DFT results

Compound & Symmetry & Theory & Remark & net magnetization [μ_B/atom] \\
\hline
TiOs2Si2 & I4/mmm & r2SCAN meta-GGA & the magnetic order is undecided & 0.1 \\
delafossite AgScO2 & - & HSE06 hybrid DFT & - & 0.0 \\
hexagonal YbCuSb & P63/mmc, no. 194 & r2SCAN meta-GGA & - & 0.0 \\
L21 Ru2VGa & - & r2SCAN+rVV10 & - & 0.0 \\
C15b MgCu4Sn & - & r2SCAN meta-GGA & - & 0.0 \\
rhombohedral TaReO6 & R3, no. 146 & r2SCAN+rVV10 & - & 0.0 \\
cubic zinc hexafluorostannate & Pn-3, no. 201 & HSE06 hybrid DFT & - & 0.0 \\
orthorhombic LaNi2Al3 & Cmcm, no. 63 & r2SCAN meta-GGA & - & 0.0 \\
orthorhombic ReAlSi & Cmcm, no. 63 & r2SCAN meta-GGA & - & 0.0 \\
Cs2Pt3CdTl4 & P6/mmm & r2SCAN meta-GGA & - & 0.0 \\
orthorhombic stannous selenide & Cmc21, no. 36 & r2SCAN+rVV10 & - & 0.0 \\
orthorhombic MgRhAs & Pnma, no. 62 & r2SCAN meta-GGA & - & 0.0 \\
orthorhombic Y2Ru5B4 & Fmmm, no. 69 & r2SCAN meta-GGA & - & 0.0 \\
rhombohedral yttrium oxide fluoride & - & r2SCAN meta-GGA & - & 0.0 \\
monoclinic dibarium pyrophosphate & C2/c, no. 15 & r2SCAN meta-GGA & - & 0.0 \\
rhombohedral GdZnPO & R-3m, no. 166 & r2SCAN+rVV10 & - & 0.0 \\
tetragonal LiCuSe & P4/nmm, no. 129 & r2SCAN meta-GGA & - & 0.0 \\
trigonal Ca2TeCl2 & P-3m1, no. 164 & r2SCAN+rVV10 & - & 0.0 \\
orthorhombic ZrRhZn & Cmcm, no. 63 & r2SCAN+rVV10 & - & 0.0 \\
tetragonal ThCo2GaGe & I4mm, no. 107 & r2SCAN meta-GGA & - & 0.0 \\
monoclinic BiCuW2O8 & C2/c, no. 15 & r2SCAN meta-GGA & - & 0.0 \\
tetragonal Ag2HgO2 & P43212, no. 96 & r2SCAN meta-GGA & - & 0.0 \\
NbSiAs & P4/nmm & r2SCAN meta-GGA & - & 0.0 \\
monoclinic SrNb2O3(PO4)2 & Cm, no. 8 & r2SCAN meta-GGA & - & 0.0 \\